First-principles data

Within PBEsol on r2SCAN geometries, a Ge-on-B substitution in hexagonal niobium diboride [P6/mmm] (remark: not checked against measurements) is found to have a defect formation energy of dissolved Ge, chemical potentials fixed by bulk Ge and bulk B of 4.55 eV. Within DD-PBE0 on r2SCAN geometries, an extra Sc atom in organosilicate glass (SiCOH) with one methyl group to each Si (charge state 0, averaged over the lowest-energy site in each cell) (remark: not checked against measurements; the glass is a bond-switching model) is found to have a solution energy relative to an isolated Sc atom of -1.81 eV. Within RPBE on r2SCAN geometries, a Sb-on-Si substitution in tetragonal molybdenum disilicide [I4/mmm] (remark: not checked against measurements; may not be converged with the cell's size) is found to have a defect formation energy of dissolved Sb, chemical potentials fixed by bulk Sb and bulk Si of 2.24 eV. Within r2SCAN+rVV10 on rescaled r2SCAN geometries, He at a vacancy trap on the Ir sublattice of cubic IrAl [Pm3̄m] (He neighbors: 8 Al + 6 Ir, incl. vacancy formation energy, μ(He) from He(g), μ(Ir) from elemental Ir) (remark: not checked against measurements; the real crystal is probably full of vacancies, unlike this ideal one) is found to have an E_sol (no ZPE) of 2.30 eV and an impurity solution energy after r2SCAN zero-point correction of 2.40 eV. Within PBEsol on rescaled r2SCAN geometries, He at a vacancy trap on the Ru sublattice of tetragonal ruthenium dioxide [P4₂/mnm] (He adjacent to 6 O, incl. Ru vacancy formation, μ_He from He(g), μ_Ru from pure Ru) (remark: not checked against measurements; run without spin, though r2SCAN would give the crystal moments) is found to have an E_sol (no ZPE) of 3.67 eV and an impurity solution energy after r2SCAN zero-point correction of 3.75 eV. A Sc-on-Al substitution in cubic purple plague [Fm3̄m] (chemical potentials bounded by the elemental phases or spontaneous vacancy formation, competing compounds not considered) was studied in PBEsol on r2SCAN geometries (remark: not checked against measurements), where its Sc impurity formation energy in the Au-rich limit, referenced to bulk Sc equals -0.79 eV and its Sc impurity formation energy in the Al-rich limit, referenced to bulk Sc equals -0.11 eV. Within RPBE on r2SCAN geometries, a Re-on-Zr substitution in hexagonal zirconium diboride [P6/mmm] (remark: not checked against measurements; may not be converged with the cell's size) is found to have a defect formation energy of dissolved Re, chemical potentials fixed by bulk Re and bulk Zr of 3.82 eV. an interstitial Pb impurity in hydrogenated silicon nitride dielectric (amorphous SiN:H, [H] = 20 at.%) (defect charge +1, EF at mid-gap, mean over cells (lowest-energy site in each)) was studied in HSE06 on r2SCAN geometries (remark: not checked against measurements; the glass is a bond-switching model; the guest binds to a flaw of the glass in some cells), where its solution energy relative to an isolated Pb atom equals -0.56 eV. The bound vacancy–boron pair in cubic vanadium [Im3̄m] (B coordinated by 14 V, vacancy formation energy included, B from B₂H₆ releasing H₂) was studied in PBEsol on rescaled r2SCAN geometries (remark: not checked against measurements; run without spin, though r2SCAN would give the crystal moments), where its E_sol (no ZPE) equals 0.32 eV and its impurity solution energy after r2SCAN zero-point correction equals -0.07 eV. The Zn interstitial in hexagonal tantalum nitride [P6̄m2] was studied in r2SCAN meta-GGA (remark: not checked against measurements), where its E_sol(Zn) vs. bulk Zn equals 9.72 eV. Au on Nb's site in Nb2N [P-31m] was studied in r2SCAN meta-GGA (remark: not checked against measurements), where its defect formation energy of dissolved Au, chemical potentials fixed by bulk Au and bulk Nb equals 3.25 eV. Within r2SCAN meta-GGA, an Ag-on-Ti substitution in hexagonal titanium silicon carbide [P6₃/mmc] (most stable of the symmetry-inequivalent sites) (remark: not checked against measurements) is found to have a defect formation energy of dissolved Ag, chemical potentials fixed by bulk Ag and bulk Ti of 4.64 eV.